formula  symmetry  system  theory  remark  substitution energy [eV]
Ga3Al4P2As5  I-4m2  Si substituting for Al (next to 2 As and 2 P), 1 in 8  HSE  doubtful: it includes the strain energy of another functional's geometry  2.19
6H-BaRuO3  P63/mmc  Sr substituting for Ba (site 1 of 2), 1 in 6  mBEEF  doubtful: it includes the strain energy of another functional's geometry  0.12